Calculated properties

With r2SCAN meta-GGA, we obtain for a single interstitial Rb atom in a-InGaZnO<sub>4</sub> (q = +1, cell-to-cell mean) (remark: a learned potential made the glass) a Bader atomic charge of Rb at the TS of the hop of 0.78 e, a total magnetization at the diffusion saddle point of 0 Bohr magnetons, a d<sub>min</sub>(Rb–X), X = any atom, migration saddle point of 2.47 Å and a host strain energy at the saddle point of the hop of 3.29 eV.

Calculations on one extra Rb atom in 7% F fluorosilicate glass (SiOF) (q = +1, average of the lowest-energy sites of the cells) with r2SCAN meta-GGA (remark: the glass is a bond-switching model) yield a Bader charge on the Rb atom of 0.94 e and a net spin magnetization of 0 Bohr magnetons.